When an intermediate of the gas-phase addition Ta((CH3)3CN)(N(CH3)2)3 + BH3 → TaH(BH2NC(CH3)3)(N(CH3)2)3 (S = 0, new bonds formed and old bonds not yet broken) is calculated with r2SCAN-D4//ωB97X-D3(BJ) (remark: not checked against measurements), the enthalpy at 298 K relative to the separated reactants is -179.3 kJ/mol.

When the post-reaction complex for the gas-phase ligand metathesis WCl6 + Al(CH3)3 → W(CH3)Cl5 + Al(CH3)2Cl (total electron spin 0) is calculated with PW6B95-D3(BJ)//ωB97X-D3(BJ) (remark: not checked against measurements), the enthalpy at 298 K relative to the separated reactants is -108.6 kJ/mol.

We ran ωB97M-V//ωB97X-D3(BJ) on the product complex of the gas-phase ligand exchange TiCl4 + Al(C2H5)3 → Ti(C2H5)Cl3 + Al(C2H5)2Cl (singlet) (remark: not checked against measurements) and found that its enthalpy at 298 K relative to the separated reactants is -107.0 kJ/mol.

We ran ωB97M-V//ωB97X-D3(BJ) on the reactant complex of the gas-phase abstraction Nb((CH3)3CN)(N(CH3)2)3 + H → Nb((CH3)3CN)(CH3NCH2)(N(CH3)2)2 + H2 (spin multiplicity 2) (remark: not checked against measurements) and found that its enthalpy at 298 K relative to the separated reactants is -35.0 kJ/mol.

We ran r2SCAN-D4//ωB97X-D3(BJ) on the product complex of the gas-phase reaction Hf(CH3O)(MeCp)2(CH3) + Si(NH2)4 → Hf(NHSi(NH2)3)(MeCp)2(CH3) + CH3OH (singlet; second reactant: a molecular model of an amino group; surface modeled: silicon nitride) (remark: not checked against measurements) and found that its enthalpy at 298 K relative to the separated reactants is 26.4 kJ/mol.

We ran r2SCAN-D4//ωB97X-D3(BJ) on the reactant complex of the gas-phase abstraction Ir(EtCp)(cod) + OH → Ir(cyclo[C(CH2CH2)CHCHCHCH])(cod) + H2O (doublet; cod: 1,5-cyclooctadiene) (remark: not checked against measurements) and found that its enthalpy at 298 K relative to the separated reactants is -80.3 kJ/mol.

We ran PW6B95-D3(BJ)//ωB97X-D3(BJ) on the prereaction complex for CH3CH2OH(g) + Si(NH2)4(g) → NH3(g) + Si(NH2)3(OCH2CH3)(g) (singlet; second reactant: a molecular model of an amino group; surface modeled: silicon nitride) (remark: not checked against measurements) and found that its enthalpy at 298 K relative to the separated reactants is -27.2 kJ/mol.

We ran PW6B95-D3(BJ)//ωB97X-D3(BJ) on the reactant complex of the gas-phase oxidative addition MoCp2 + SiH4 → MoH(SiH3)Cp2 (triplet state) (remark: not checked against measurements) and found that its enthalpy at 298 K relative to the separated reactants is -12.4 kJ/mol.

We ran PW6B95-D3(BJ)//ωB97X-D3(BJ) on the reactant complex of the gas-phase ligand exchange Al(CH3CH(CH3)O)(CH3)2 + SiH3N(CH3)2 → Al(CH3CH(CH3)O)(N(CH3)2)(CH3) + SiH3CH3 (total electron spin 0) (remark: not checked against measurements) and found that its enthalpy at 298 K relative to the separated reactants is -106.5 kJ/mol.

When the gas-phase RhCl(CO)2···SiH2I2 adduct formed prior to ligand exchange to RhI(CO)2 and SiH2ClI (total electron spin 0) is calculated with PW6B95-D3(BJ)//ωB97X-D3(BJ) (remark: not checked against measurements), the enthalpy at 298 K relative to the separated reactants is -91.3 kJ/mol.

When the product complex of the gas-phase ligand exchange IrCl3 + Al(CH3)3 → Ir(CH3)Cl2 + Al(CH3)2Cl (triplet) is calculated with PBE0-D3(BJ)//ωB97X-D3(BJ) (remark: not checked against measurements; strong spin-orbit coupling is left out), the enthalpy at 298 K relative to the separated reactants is -276.5 kJ/mol.

When the reactant complex of the gas-phase reaction Ru(chd)(CO)2 + B(OH)(OSiH3)2 → RuH(OB(OSiH3)2)(chd)(CO)2 (singlet; second reactant: a molecular model of boron's hydroxyl; surface modeled: silica; chd: 1,3-cyclohexadiene) is calculated with PBE0-D3(BJ)//ωB97X-D3(BJ) (remark: not checked against measurements), the enthalpy at 298 K relative to the separated reactants is -58.0 kJ/mol.

When the post-reactive complex in the gas-phase reaction of HfF4 with HCl to give HfClF3 and HF (total electron spin 0) is calculated with r2SCAN-D4//ωB97X-D3(BJ) (remark: not checked against measurements), the enthalpy at 298 K relative to the separated reactants is -17.0 kJ/mol.

We ran ωB97M-V//ωB97X-D3(BJ) on the product complex of the gas-phase ligand exchange TiCl4 + AlH3 → TiHCl3 + AlH2Cl (singlet) (remark: not checked against measurements) and found that its enthalpy at 298 K relative to the separated reactants is -99.7 kJ/mol.

We ran PW6B95-D3(BJ)//ωB97X-D3(BJ) on the product complex of the gas-phase abstraction Pt(acac)2 + OH → Pt(CH3C(O)CHC(CH2)O)(acac) + H2O (doublet; acac: acetylacetonate) (remark: not checked against measurements) and found that its enthalpy at 298 K relative to the separated reactants is -123.9 kJ/mol.

We ran r2SCAN-D4//ωB97X-D3(BJ) on the MoHCl4···SiCl(NH2)3 product complex formed from MoCl5 and SiH(NH2)3 in the gas phase (doublet; second reactant: a molecular model of a hydride on nitride; surface modeled: silicon nitride) (remark: not checked against measurements) and found that its enthalpy at 298 K relative to the separated reactants is -128.5 kJ/mol.